hexagonal BaRh3B2 (space group #191), Ni_Rh, 1-in-18 replacement | r2SCAN meta-GGA | lattice constant a 5.730 Å | lattice constant c 2.957 Å | mean distance from the doped site to its 4 nearest neighbours 2.169 Å | change in volume per atom -0.592 %
tetragonal NaLiFe2P2 (space group #99) | r2SCAN meta-GGA | lattice constant a 3.716 Å | lattice constant c 6.441 Å
tetragonal MgLaSi2 (space group #141) | r2SCAN meta-GGA | lattice constant a 4.332 Å | lattice constant c 36.93 Å
Sc4Rh2PtGa (space group R-3m), Al substituting for Ga, 1 in 4 | r2SCAN meta-GGA | lattice constant a 4.613 Å | lattice constant c 22.72 Å | mean distance from the doped site to its 8 nearest neighbours 2.870 Å | change in volume per atom 0.240 %
monoclinic Hf3Cu4Si4 (space group #12), In_Si (3-fold site), 1-in-12 replacement | r2SCAN meta-GGA | lattice constant a 7.479 Å | lattice constant b 13.03 Å | lattice constant c 3.926 Å | mean distance from the doped site to its 3 nearest neighbours 2.547 Å | change in volume per atom 2.048 %
tetragonal SnGe11 (space group #115), B_Ge (site 1 of 6), 1-in-44 replacement | r2SCAN meta-GGA | lattice constant a 4.033 Å | lattice constant c 17.20 Å | mean distance from the doped site to its 4 nearest neighbours 2.170 Å | change in volume per atom -2.041 %
tetragonal LaCu2Zn4 (space group #139) | r2SCAN meta-GGA | lattice constant a 6.639 Å | lattice constant c 5.124 Å | density 7.758 g/cm³ | mean distance to the nearest neighbour 2.598 Å | shortest distance between two atoms 2.541 Å
orthorhombic GeSi6C (space group #38), Bi_Ge, 1-in-4 replacement | r2SCAN meta-GGA | lattice constant a 3.714 Å | lattice constant b 7.472 Å | lattice constant c 10.44 Å | mean distance from the doped site to its 4 nearest neighbours 2.561 Å | change in volume per atom 2.272 %